First-principles data

r2SCAN + T-matrix and Boltzmann transport predicts that a Sn-on-Si substitution in 4H-SiC [P63mc, No. 186] (4H polytype, hexagonal (h) Si site, neutral, 1e20 defects/cm³, averaged over directions) (remark: this method missed its lab check) has a phonon thermal conductivity at 200 K of 256 W/m-K, a phonon thermal conductivity at 400 K of 127 W/m-K and a phonon thermal conductivity at 600 K of 88.2 W/m-K.